Task: estimate the r2SCAN+rVV10 result for SnRaK$_{2}$Te$_{4}$ (space group I$\bar{4}$2m, #121).
Answer: nearest neighbours (Sn–Te) 2.79 Å, nearest neighbours (K–Te) 3.44 Å and nearest neighbours (Ra–Te) 3.53 Å

Task: estimate the r2SCAN+U result for V$_{2}$PdNiO$_{8}$ (space group P$\bar{3}$m1, #164).
Answer: mean on site force constant (Ni) 183 N/m, mean on site force constant (Pd) 578 N/m, mean on site force constant (V) 701 N/m and mean on site force constant (O) 257 N/m

Task: estimate the DFT-r2SCAN result for SrBe2N2 (space group I4/mcm) (at 300 K).
Answer: lattice thermal conductivity within one 100 nm grain (a) 15 W/(m K), lattice thermal conductivity within one 100 nm grain (b) 15 W/(m K) and lattice thermal conductivity within one 100 nm grain (c) 5.0 W/(m K)

Q: What does DFT-r2SCAN give for AuSiAs (space group C2, #5) (at 600 K)?
A: The lattice thermal conductivity is 11 W/(m K), the isotopically pure lattice thermal conductivity is 11 W/(m K), the lattice thermal conductivity in 100 nm grains is 5.5 W/(m K), the lattice thermal diffusivity is 5.7 mm²/s, the isochoric heat capacity is 1.95 MJ/(m³ K) and the heat capacity weighted anharmonic linewidth percent of frequency is 0.95.

Task: estimate the HSE06+SOC result for PdBiSbO$_{6}$ (space group P312, #149).
Answer: undoped carriers of each sign (900 K) 2.7e+15 per cm³

As measured, Re (P63/mmc) has an electron–phonon coupling constant of 0.46 (by McMillan's formula).
Task: estimate the DFT-r2SCAN result for hcp rhenium (space group P6$_{3}$/mmc, #194).
Answer: plasma energy 7.7 eV, root mean square Fermi speed 0.69 ×10⁶ m/s, states of both spins at Fermi level 0.70 per eV per atom, electron phonon coupling lambda 0.83, transport electron phonon coupling 0.80 and phonon energy below which half of the transport coupling lies 15 meV

Q: What does r2SCAN and r2SCAN+rVV10 give for Na4HgP2 (space group R-3m)?
A: The electronic permittivity is 5.30, the ionic permittivity is 3.29, the refractive index is 2.30, the birefringence is 0.635, the reflectance below the gap is 0.156 and the electronic polarisability is 25.3 Å³ per formula unit.

Task: estimate the r2SCAN+U result for MnMgAsO$_{6}$ (space group P$\bar{3}$1c, #163) (at 600 K).
Answer: median free path (heat carriers) 9.4 nm, median speed (heat carriers) 3.7 km/s and median lifetime (heat carriers) 2.4 ps

In experiments on CaTiSiO5 (C2/c), the density is 3.5 g/cm³ (titanite).
Q: What does DFT-r2SCAN give for sphene (calcium titanium silicate) (space group C2/c, #15)?
A: The energy above hull is 0.0 meV/atom, the cohesive energy is 6.53 eV/atom and the density is 3.54 g/cm³.

Q: What does HSE06+SOC give for CB electrons in zirconium diselenide (space group P6$_{3}$mc, #186)?
A: The highest power factor over relaxation time (300 K) is 43 ×10¹⁰ W/(m K² s), the highest power factor over relaxation time (600 K) is 83 ×10¹⁰ W/(m K² s) and the highest power factor over relaxation time (900 K) is 120 ×10¹⁰ W/(m K² s).

Q: What does DFT-r2SCAN give for monoclinic ClN<sub>3</sub>Pb (space group P2<sub>1</sub>/m, #11)?
A: The mean phonon frequency (Pb) is 54 cm-1, the mean phonon frequency (N) is 627 cm-1 and the mean phonon frequency (Cl) is 149 cm-1.

Q: What does r2SCAN+SOC give for electrons in Pb2VO2F5 (space group P-1) (remark: The electrons are so heavy that they may hop rather than move in bands, which the calculation assumes)?
A: The highest power factor over relaxation time (300 K) is 7.0 ×10¹⁰ W/(m K² s), the highest power factor over relaxation time (600 K) is 7.1 ×10¹⁰ W/(m K² s) and the highest power factor over relaxation time (900 K) is 6.3 ×10¹⁰ W/(m K² s).

Task: estimate the r2SCAN+SOC result for CB electrons in lithium hexahydroxoplatinate(IV) (space group P$\bar{3}$, #147).
Answer: Seebeck coefficient at 900 K (doping 1e+18 per cm³) -808 μV/K, Seebeck coefficient at 900 K (doping 1e+19 per cm³) -610 μV/K, Seebeck coefficient at 900 K (doping 1e+20 per cm³) -412 μV/K and Seebeck coefficient at 900 K (doping 1e+21 per cm³) -221 μV/K

Q: What does r2SCAN+SOC give for Mg$_{2}$Sr$_{2}$As$_{3}$ (space group C2/m, #12) (remark: The undoped crystal's own electrons and holes change the coefficient by 10 μV/K or more up to 10¹⁸ per cm³ at 600 K and up to 10¹⁹ at 900 K, and the second set's often at heavier doping and lower temperature too. Those values hang on the gap, and on giving electrons and holes the same relaxation time. r2SCAN usually makes a gap too narrow. HSE06 gives these bands a gap of 1.00 eV)?
A: The undoped Seebeck coefficient (600 K) is 35 μV/K and the undoped Seebeck coefficient (900 K) is 73 μV/K.

Q: What does DFT-r2SCAN give for RbNa3Li12Si4O16 (space group I4/m)?
A: The energy of formation is -2.51 eV per atom.

Q: What does PBEsol+SOC give for HgPdLa (space group P$\bar{6}$2m, #189)?
A: The superconducting temperature at other mu star (0.10) is 0.82 K and the superconducting temperature at other mu star (0.16) is 0.19 K.